{"formula": "Mg2HfTiO6", "sg": "R3, #146", "case": "+1.5% uniaxial strain along [0001], other dimensions held", "xc": "r2SCAN", "lowest optical phonon at the zone centre (negative if imaginary) [cm⁻¹]": 188.5, "mean electronic relative permittivity": 4.319, "long-wavelength refractive index (mean over directions)": 2.078, "birefringence (extraordinary less ordinary index)": -0.043}
{"formula": "A15 V3Ir", "sg": "Pm-3n, #223", "case": "+1.5% uniaxial strain along [001]", "xc": "PBEsol", "density of states within about 0.2 eV of the Fermi level [states/eV per atom]": 0.669, "energy relative to the unstrained cell [meV/atom]": 3.760, "uniaxial stress, positive in tension [GPa]": 5.969}
{"formula": "In4AsPSb2", "sg": "Cm", "case": "+3.6% shear strain between [010] and [100]", "xc": "PET-OMat-S (machine-learned potential)", "lowest optical phonon at the zone centre (negative if imaginary) [cm⁻¹]": 33.77}
{"formula": "MgPt5", "sg": "Cmmm, #65", "case": "+1.5% uniaxial strain along [100], other dimensions held", "xc": "PBEsol", "remark": "without LO-TO splitting", "highest zone-center phonon [cm⁻¹]": 290}
{"formula": "NaBiSe2", "sg": "R-3m, #166", "xc": "MACE-MPA-0 (machine-learned potential)", "remark": "without LO-TO splitting", "highest zone-center phonon [cm⁻¹]": 182}
{"formula": "FeGa", "sg": "Cmcm, #63", "xc": "PBEsol", "remark": "not the ground state", "lowest optical phonon at the zone centre (negative if imaginary) [cm⁻¹]": 68.44}
{"formula": "Rb3VO4", "sg": "P-43m, #215", "xc": "PBEsol", "remark": "doubtful", "hole mass (harmonic mean over directions) [m_e]": 2.294}
{"formula": "Ni10SnSb", "sg": "C2/m, #12", "xc": "r2SCAN", "density [g/cm³]": 9.690, "mean distance to the nearest neighbour [Å]": 2.487, "lattice constant a [Å]": 7.356, "lattice constant b [Å]": 7.291, "lattice constant c [Å]": 5.597, "β of the conventional cell [°]": 109.2}